| formula | symmetry | system | method | remark | result |
|---|---|---|---|---|---|
| ScHf4Zn5 | P4/mmm | - | r2SCAN+SOC | - | density of states within about 0.2 eV of the Fermi level 0.469 states/eV per atom |
| V3Cr4 | R3m | (11-20) surface plane, slab thickness = 10.1 Å | r²SCAN | - | density of states within about 0.2 eV of the Fermi level 0.885 states/eV per atom |
| AuGa | P63/mmc | (11-20) surface plane, slab thickness = 5.8 Å | HSE | - | density of states within about 0.2 eV of the Fermi level 0.377 states/eV per atom |
| CaZn2Sn2 | I4/mmm | (1 0 0) surface plane, slab thickness = 6.7 Å | WC | - | density of states within about 0.2 eV of the Fermi level 0.549 states/eV per atom |
| CaNiSb2 | P4/nmm | (1 0 0) surface plane, slab thickness = 10.8 Å | LDA | doubtful | density of states within about 0.2 eV of the Fermi level 0.672 states/eV per atom |
| Ti2WCu4Al | P21/m | (0 1 0) surface plane, slab thickness = 5.0 Å | HSE | doubtful: the average over energy may be far from the value at the Fermi level itself, and can even change the other way | density of states within about 0.2 eV of the Fermi level 0.415 states/eV per atom |
| Zr2TaSiC4 | P3m1 | - | GGA-PBEsol | - | density of states within about 0.2 eV of the Fermi level 0.385 states/eV per atom; shear modulus (Hill average) 50.62 GPa; Young's modulus (Hill average) 138.2 GPa; elastic constant C11 258.2 GPa; elastic constant C12 115.5 GPa; elastic constant C13 122.0 GPa |
| CoMoAs2 | P63/mmc | - | r²SCAN | - | density of states within about 0.2 eV of the Fermi level 0.497 states/eV per atom |
| VO2 | Cmcm | (100) surface, 8.4 Å film | r²SCAN | - | density of states within about 0.2 eV of the Fermi level 0.165 states/eV per atom; spin polarisation near the Fermi level 100 %; largest spin moment on one atom 1.491 μB |
| Au4GaSnSb2 | I4/mmm | - | GGA-PBEsol | doubtful | density of states within about 0.2 eV of the Fermi level 0.483 states/eV per atom |
| Y5SbBi4 | I4/m | (1 1 0) surface plane, slab thickness = 13.9 Å | OFR2 | - | density of states within about 0.2 eV of the Fermi level 0.099 states/eV per atom |
| HgTl | Pm-3m | (110) surface, 8.0 Å film | HSE | - | density of states within about 0.2 eV of the Fermi level 0.468 states/eV per atom |
| PdAu4Ag4 | I4/mmm | - | r²SCAN | - | density of states within about 0.2 eV of the Fermi level 0.236 states/eV per atom |
| Mg3Ga | Pm-3m | (1 1 1) surface plane, slab thickness = 12.4 Å | v2-sregTM | doubtful | density of states within about 0.2 eV of the Fermi level 0.405 states/eV per atom |
| SrAuP | P-6m2 | - | r2SCAN+SOC | - | density of states within about 0.2 eV of the Fermi level 0.129 states/eV per atom |
| copper bismuth oxide | I4/mmm | (1 0 0) surface plane, slab thickness = 5.9 Å | HISS | - | density of states within about 0.2 eV of the Fermi level 0.059 states/eV per atom |
| Sr3In4Ge2 | C2/m | (110) surface, 12.9 Å film | HSE | - | density of states within about 0.2 eV of the Fermi level 0.182 states/eV per atom |
| Zr4AgZn | P4/mmm | - | r2SCAN+SOC | - | density of states within about 0.2 eV of the Fermi level 0.750 states/eV per atom |
| NbMo2Pt | Ama2 | (1 1 0) surface plane, slab thickness = 4.1 Å | r²SCAN | doubtful | density of states within about 0.2 eV of the Fermi level 1.046 states/eV per atom |
| La2PdAl6 | P-3m1 | (10-10) surface plane, slab thickness = 21.0 Å | r²SCAN | - | density of states within about 0.2 eV of the Fermi level 0.546 states/eV per atom |
| WCr3 | - | (110) film, about 8 Å thick, with Mo for the outermost Cr | HSE12 | - | density of states within about 0.2 eV of the Fermi level 0.535 states/eV per atom |
| BaMgAgGe2 | I-4m2 | (100) surface, 4.5 Å film | HSE | doubtful | density of states within about 0.2 eV of the Fermi level 0.367 states/eV per atom |
| Y2RhSi2 | C2/m | - | r2SCAN+D3(BJ) | - | density of states within about 0.2 eV of the Fermi level 0.599 states/eV per atom |
| V3CoNi2 | P4/mmm | (1 1 0) surface plane, slab thickness = 7.1 Å | r²SCAN | - | density of states within about 0.2 eV of the Fermi level 1.300 states/eV per atom |